Computed values

Formula & System & Functional & Remark & Electronic contribution to the reaction energy [eV] & Gibbs reaction energy at 200 °C, all gases at 1 bar each [eV] & Gibbs reaction energy at 300 °C, all gases at 1 bar each [eV] & Gibbs reaction energy at 400 °C, all gases at 1 bar each [eV] \\
\hline
reaction RuCl2(CO)3(g) + 3 N2O(g) → Ru(s) + 3 CO2(g) + Cl2(g) + 3 N2(g) & - & r2SCAN+rVV10//rev-vdW-DF2 & this method missed its lab check, putting depositions too far uphill & -6.58 & -8.43 & -8.79 & -9.15 \\
the reaction MoO2Br2(g) + 3 CH3CH2OH(g) → Mo(s) + 3 CH3CHO(g) + 2 HBr(g) + 2 H2O(g) & - & optB88-vdW//rev-vdW-DF2 & this method missed its lab check, putting depositions too far uphill & 3.49 & 0.95 & 0.52 & 0.08 \\
reaction Rh(acac)3(g) + 57/2 O3(g) → Rh(s) + 9 CO2(g) + 6 CO(g) + 57/2 O2(g) + 21/2 H2O(g) & acac: acetylacetonate & RPBE//rev-vdW-DF2 & this method missed its lab check, putting depositions too far uphill & -94.64 & -112.20 & -115.83 & -119.39 \\
reaction Ir(acac)(CO)2(g) + 10 H2O(g) → Ir(s) + 7 CO2(g) + 27/2 H2(g) & acac: acetylacetonate & optB88-vdW//rev-vdW-DF2 & this method missed its lab check, putting depositions too far uphill & 3.79 & -3.50 & -4.50 & -5.55 \\